r2SCAN meta-GGA predicts that HfMo5 [#123] (remark: without LO-TO splitting) has a top optical phonon of 273 cm-1.
PET-MAD-S 1.6 (machine-learned potential) gives Cd4Hg2Se2TeS3 [#5] (under 2 GPa pressure) (remark: without LO-TO splitting) a top optical phonon of 280 cm-1.
DFT (PBEsol) gives GaSb2BAs4 [#156] (remark: without LO-TO splitting) a top optical phonon of 558 cm-1.
DFT (PBEsol) predicts that SrCdOTe [#186] (using the SrZnOTe cell parameters) (remark: without LO-TO splitting) has a top optical phonon of 535 cm-1.
PET-OMAD-S (machine-learned potential) gives MgAuIn [F-43m] (remark: without LO-TO splitting) a top optical phonon of 208 cm-1.
SevenNet-0 (machine-learned potential) predicts that Ga4PBiSb2 [#25] (remark: without LO-TO splitting) has a top optical phonon of 288 cm-1.
DFT (PBEsol) gives Na2SrMgBi2 [#115] (remark: without LO-TO splitting) a top optical phonon of 187 cm-1.
DFT (PBEsol) predicts that Au2CdSnSeSTe2 [#8] (remark: without LO-TO splitting) has a top optical phonon of 271 cm-1.
r2SCAN meta-GGA predicts that AcInSe2 [#166] (remark: without LO-TO splitting) has a top optical phonon of 138 cm-1.
DFT-LDA predicts that BaRh2P2 [#139] (remark: without LO-TO splitting) has a top optical phonon of 392 cm-1.
HSE06+D3 gives BiTeF [#156] (remark: without LO-TO splitting) a top optical phonon of 173 cm-1.
r2SCAN meta-GGA predicts that LaAuGa6 [#123] (remark: without LO-TO splitting) has a top optical phonon of 251 cm-1.